Crystal  System  Functional  Remark  Cu 2p3/2 BE (vs. E$_F$, one-point calibration to experiment) [eV]  Cu 2p3/2 CLS relative to the substrate component [eV]
adsorbate-free Cu (111) facet  surface Cu atom (bonded to 9 Cu, and to In of the adsorbate; level with the adsorbate-free surface's top heavy atom; one of 3 alike) beside intact adsorbed (3-dimethylaminopropyl)dimethylindium, coverage 1.14 per nm²  RPBE ΔSCF on r2SCAN+rVV10 geometries  its lab check passed, but had no case like this; partly dissociated, with a bond stretched by over 18%; at best metastable, as a reacted form is lower  932.66  -0.15